Calculated properties

Formula  Space group  Theory  Result  observed
CHf2N  I41/amd, No. 141  DFT (r2SCAN)  K_0 264 GPa  -
Au4Ta3W2 (001) surface  I4/mmm, No. 139  DFT (r2SCAN)  WF 4.15 eV  -
La6O12W  R-3, No. 148  hybrid DFT (HSE06)  calculated minimum direct energy gap 4.63 eV; calculated E_g (with SOC) 4.49 eV  -
molybdic oxide  I23, No. 197  r2SCAN+U  crystal density 4.47 g cm⁻³; energy above the convex hull of competing phases -35 meV/atom  MoO3 (molybdite, Pnma): density = 4.72 g/cm³
GeMoSi (001) surface  P4/nmm, No. 129  DFT (r2SCAN)  WF 4.51 eV  -
HfV2O7  P63/mmc  hybrid DFT (HSE06)  calculated minimum direct energy gap 4.05 eV  -
NbSi2Zr2  P4/mbm, No. 127  r2SCAN with the RPA's correction  mean energy of a vacancy set including the random-phase approximation correction 3.32 eV  -
BrIMg4P2  I-4, No. 82  r2SCAN+rVV10  net magnetization 0.00 Bohr magnetons per atom  -
Ga2NNi5  Cmmm, No. 65  DFT (r2SCAN)  formation enthalpy -0.18 eV atom⁻¹  -
niobium(III) chloride  Amm2, No. 38  r2SCAN+rVV10  formation enthalpy -1.53 eV atom⁻¹  NbCl3 (phase not stated): formation enthalpy = -139 kcal/mol, or -1.507 eV/atom (298 K)
Al2GeS4 (0001) surface  P-3m1, No. 164  HSE06, as a correction to r2SCAN+rVV10  IP_HSE06 4.94 eV; HSE06 electron affinity 3.01 eV  -
Na26Nb7O32Y  P1, No. 1  DFT (r2SCAN)  formation enthalpy -2.34 eV atom⁻¹  -